First-principles data

formula; symmetry; system; functional; result
In₂Ni₄Sr(101) slab; I4/mcm, No. 140; 5.5-Å-thick slab; DFT-PBEsol; surface energy 1.22 J/m^2
tantalum diselenide (TaSe₂); R3̄m, No. 166; 2D form, 1 monolayer; r2SCAN+D3(BJ); cleavage energy Ecl 0.45 J/m^2
palladium ditelluride (PdTe₂); P3̄m1, No. 164; Ir incorporated on the Pd sublattice, with 25% iridium; DFT-r2SCAN; average DOS within approximately ±0.4 eV of the Fermi level 0.394 states/eV per atom
ordered Mg₁.₅Zn₁.₅La; R3m, No. 160; -; DFT-HSE06; average DOS within approximately ±0.2 eV of the Fermi level 0.378 states/eV per atom